Crystal; Symmetry; System; Functional; Result
orthorhombic AsSZr; Immm; -; r2SCAN+rVV10; bulk modulus 111 GPa
ScZrPt6; P4/mmm; -; r2SCAN; magnetic moment per atom 0.00 μB/atom
rhombohedral HgBiAs (mercury bismuth arsenide); R3m; -; rev-vdW-DF2, for its lowest face; "surface energy γ 0.23 J/m2; work function 4.52 eV"
cubic ordered Hg0.25Cd0.75S; P-43m; -; HSE06; calculated bandgap 1.63 eV
monoclinic Li-Ga compound Li2Ga7; Cm; temperature: 300, mass of: Li, mass: 1.0; Boltzmann equation in r2SCAN, with Li's mass set to 1; "κ_l,avg (300 K, BTE, r2SCAN, mass of one element modified) 1.57 W m-1 K-1; largest principal value of the r2SCAN BTE lattice thermal conductivity tensor at 300 K with the mass of one element artificially altered 1.79 W m-1 K-1; lattice thermal conductivity along the least conductive direction at 300 K (BTE, r2SCAN, one element's atomic mass modified) 1.43 W m-1 K-1; lattice thermal conductivity anisotropy κ_max/κ_min at 300 K with one element's mass changed (BTE, r2SCAN) 1.26; direction-averaged κ_L at 300 K without isotope scattering (r2SCAN phonon BTE, modified atomic mass for one element) 1.58 W m-1 K-1; average frequency-normalised phonon broadening at 300 K from Boltzmann transport in r2SCAN with a modified mass for one element 6.43 %"
cubic Mg6O8Si; Fm-3m; -; r2SCAN; "rigidity modulus 121 GPa; E-modulus 289 GPa"
YAlO3; Pnma; -; HSE06, with r2SCAN's spin-orbit correction; calculated absorber energy bandgap (E_g) in the photodiode 7.35 eV
cubic Mn-Ru compound Mn3Ru; Fm-3m; -; r2SCAN; "largest local moment 3.73 Bohr magnetons; saturation magnetisation μ_0M_s 0.88 T; magnitude of the spin polarisation of the Fermi-level density of states 13 %; min(E_non-FM) − E_FM -324 meV per magnetic atom"